crystal  symmetry  method  result
BaVCoAs2  P4/nmm  r2SCAN  magnetic moment 0.00 μB/atom
Li₂N₂Sn  No. 164  HSE06  theoretical band gap 3.31 eV